{"compound": "Mg3Zn4CdS8", "space_group": "Pm", "method": "PET-OMAD-S+D3(BJ) (machine-learned potential)", "transverse elastic wave velocity in the polycrystal [km s⁻¹]": 2.471, "elastic-constant Debye temperature T_D [K]": 302.6}
{"compound": "Hf2TiSnO8", "space_group": "P2", "method": "MACE-MPA-0 (machine-learned potential)", "transverse elastic wave velocity in the polycrystal [km s⁻¹]": 2.651, "elastic-constant Debye temperature T_D [K]": 373.0}
{"compound": "Cs2NiPd2Se4", "space_group": "Fmmm, No. 69", "method": "SevenNet-0 (machine-learned potential)", "transverse elastic wave velocity in the polycrystal [km s⁻¹]": 1.066, "elastic-constant Debye temperature T_D [K]": 115.0}
{"compound": "Au2BrCl", "space_group": "I41md, No. 109", "method": "r²SCAN", "transverse elastic wave velocity in the polycrystal [km s⁻¹]": 0.535, "elastic-constant Debye temperature T_D [K]": 60.03}
{"compound": "Y2InGaO6", "space_group": "R3, No. 146", "method": "PBEsol", "transverse elastic wave velocity in the polycrystal [km s⁻¹]": 3.259, "elastic-constant Debye temperature T_D [K]": 465.9}
{"compound": "Mg3Sn2SiN6", "space_group": "P31m, No. 157", "method": "PET-OMat-S+D3(BJ) (machine-learned potential)", "transverse elastic wave velocity in the polycrystal [km s⁻¹]": 3.831, "elastic-constant Debye temperature T_D [K]": 543.2}
{"compound": "Ta3Nb", "space_group": "Fm-3m, No. 225", "method": "PET-OMAD-S (machine-learned potential)", "transverse elastic wave velocity in the polycrystal [km s⁻¹]": 1.239, "elastic-constant Debye temperature T_D [K]": 161.2, "measured": "Nb0.25Ta0.75 (alloy, Im-3m): Debye temperature 260 K"}
{"compound": "Nb2Ti2CN3", "space_group": "I4/mmm, No. 139", "method": "MACE-MPA-0 (machine-learned potential)", "transverse elastic wave velocity in the polycrystal [km s⁻¹]": 4.697, "elastic-constant Debye temperature T_D [K]": 716.1}
{"compound": "Mg3Cd3Se4S2", "space_group": "Cm, No. 8", "method": "MACE-MPA-0 (machine-learned potential)", "transverse elastic wave velocity in the polycrystal [km s⁻¹]": 1.977, "elastic-constant Debye temperature T_D [K]": 219.3}
{"compound": "Nb5TeSeS2", "space_group": "Cm", "method": "PET-OMat-S (machine-learned potential)", "transverse elastic wave velocity in the polycrystal [km s⁻¹]": 2.932, "elastic-constant Debye temperature T_D [K]": 364.8}
{"compound": "Al2InGaN4", "space_group": "Pm, No. 6", "method": "PBE", "transverse elastic wave velocity in the polycrystal [km s⁻¹]": 4.289, "elastic-constant Debye temperature T_D [K]": 617.7}
{"compound": "MgZnCdHgSe4", "space_group": "Pm", "method": "PBE", "transverse elastic wave velocity in the polycrystal [km s⁻¹]": 1.784, "elastic-constant Debye temperature T_D [K]": 197.1}
{"compound": "Na3AgLi4S4", "space_group": "P-43m, No. 215", "method": "SevenNet-0 (machine-learned potential)", "transverse elastic wave velocity in the polycrystal [km s⁻¹]": 2.262, "elastic-constant Debye temperature T_D [K]": 281.1}
{"compound": "CoTc3", "space_group": "Pm-3m", "method": "MACE-MPA-0 (machine-learned potential)", "transverse elastic wave velocity in the polycrystal [km s⁻¹]": 3.448, "elastic-constant Debye temperature T_D [K]": 482.4}
{"compound": "Ti2WSi3Ge3", "space_group": "C2, No. 5", "method": "PET-OMAD-S (machine-learned potential)", "transverse elastic wave velocity in the polycrystal [km s⁻¹]": 3.810, "elastic-constant Debye temperature T_D [K]": 515.6}
{"compound": "TaVNb2O10", "space_group": "P1, No. 1", "method": "PET-MAD-S 1.6+D3(BJ) (machine-learned potential)", "transverse elastic wave velocity in the polycrystal [km s⁻¹]": 3.086, "elastic-constant Debye temperature T_D [K]": 434.6}